- reaction CH2C(C)CH* → CH2CC* + CH* on Al-terminated RuAl(100) precovered with 1.9 tmm per nm², 1.07 nm² cell, tmm: trimethylenemethane: rev-vdW-DF2 (remark: the barrier may be far too high, as the path may not begin at the reactant's lowest pose) absolute value of the transition-state imaginary frequency, frozen slab 211 cm⁻¹